TlSr₃N (C2/m, #12) by r²SCAN => shear modulus 11 GPa, Young's modulus 29 GPa
Dy₄AsTe₃ (Cmmm, #65) by r²SCAN+rVV10 => shear modulus 39 GPa, Young's modulus 100 GPa
Ti3Mn (Immm) by r²SCAN => shear modulus 74 GPa, Young's modulus 190 GPa
BaLi₂Si (Pmmn, #59) by r²SCAN+rVV10 => shear modulus 17 GPa, Young's modulus 42 GPa
Pb₃Ca₂O₈ (C2/m, #12) by r²SCAN => shear modulus 38 GPa, Young's modulus 101 GPa
ordered CaSe₀.₂S₀.₈ (I4/mmm, #139) by r²SCAN => shear modulus 42 GPa, Young's modulus 101 GPa
AlPt₂Mg₃ (Fd3̄m, #227) by r²SCAN => shear modulus 56 GPa, Young's modulus 143 GPa
ZrOTe (P4/nmm) by r²SCAN+D4 => shear modulus 34 GPa, Young's modulus 83 GPa
chalcopyrite silver aluminum selenide (I4̄2d, #122) by r²SCAN => shear modulus 18 GPa, Young's modulus 48 GPa
Ni₃Cu₃Li₄Te₂O₁₆ (R32, #155) by r²SCAN => shear modulus 55 GPa, Young's modulus 144 GPa
Zr2Ni3Si4 (Cmce) by r²SCAN => shear modulus 104 GPa, Young's modulus 263 GPa
In₃Ir₂ (P3̄m1, #164) by r²SCAN => shear modulus 54 GPa, Young's modulus 144 GPa